HSE06+SOC gives holes in Al6(BO3)5F3 (space group P63/m) (remark: The holes are so heavy that they may hop rather than move in bands, which the calculation assumes) a (S²σ/τ)_max at T = 600 K of 13 ×10¹⁰ W/(m K² s) and a (S²σ/τ)_max at T = 900 K of 13 ×10¹⁰ W/(m K² s). HSE06+SOC gives positive charge carriers (holes) in CsC2N5 (space group C2/c, monoclinic) (remark: The holes are so heavy that they may hop rather than move in bands, which the calculation assumes) a (S²σ/τ)_max at T = 300 K of 9.9 ×10¹⁰ W/(m K² s), a (S²σ/τ)_max at T = 600 K of 12 ×10¹⁰ W/(m K² s) and a (S²σ/τ)_max at T = 900 K of 11 ×10¹⁰ W/(m K² s). HSE06+SOC predicts that holes in Cs2PtI6 (space group Fm-3m) has a peak relaxation-time-normalized power factor at 300 K with S at least 100 μV K⁻¹ in absolute value of 17 ×10¹⁰ W/(m K² s). HSE06+SOC predicts that negative charge carriers (e⁻) in beta-lithium metatitanate has a (S²σ/τ)_max at T = 600 K of 27 ×10¹⁰ W/(m K² s). HSE06+SOC predicts that positive charge carriers (holes) in rubidium lithium molybdate (space group Cc, monoclinic) (remark: The holes are so heavy that they may hop rather than move in bands, which the calculation assumes) has a (S²σ/τ)_max at T = 300 K of 8.7 ×10¹⁰ W/(m K² s), a (S²σ/τ)_max at T = 600 K of 9.2 ×10¹⁰ W/(m K² s) and a (S²σ/τ)_max at T = 900 K of 8.7 ×10¹⁰ W/(m K² s). HSE06+SOC gives negative charge carriers (e⁻) in Sr2CaTe3 (space group P-3m1, trigonal) a (S²σ/τ)_max at T = 300 K of 10 ×10¹⁰ W/(m K² s), a (S²σ/τ)_max at T = 600 K of 27 ×10¹⁰ W/(m K² s) and a (S²σ/τ)_max at T = 900 K of 49 ×10¹⁰ W/(m K² s). r2SCAN+SOC predicts that negative charge carriers (e⁻) in Pb4TiO6 (space group Cc, monoclinic) has a (S²σ/τ)_max at T = 900 K of 18 ×10¹⁰ W/(m K² s). r2SCAN+SOC predicts that holes in Cd5SeS4 (space group R3m) has a peak relaxation-time-normalized power factor at 900 K with S at least 100 μV K⁻¹ in absolute value of 17 ×10¹⁰ W/(m K² s). HSE06+SOC gives positive charge carriers (holes) in CaBi2Te4 (space group R-3m, rhombohedral) a (S²σ/τ)_max at T = 900 K of 11 ×10¹⁰ W/(m K² s). HSE06+SOC gives negative charge carriers (e⁻) in HgGa4As4Se (space group R3m, rhombohedral) a (S²σ/τ)_max at T = 600 K of 3.2 ×10¹⁰ W/(m K² s). HSE06+SOC gives electrons in Hf2N2S (space group Immm) a peak relaxation-time-normalized power factor at 300 K with S at least 100 μV K⁻¹ in absolute value of 13 ×10¹⁰ W/(m K² s). r2SCAN+SOC gives positive charge carriers (holes) in Sc4In2O9 (space group P-3c1, trigonal) a (S²σ/τ)_max at T = 300 K of 18 ×10¹⁰ W/(m K² s), a (S²σ/τ)_max at T = 600 K of 26 ×10¹⁰ W/(m K² s) and a (S²σ/τ)_max at T = 900 K of 28 ×10¹⁰ W/(m K² s).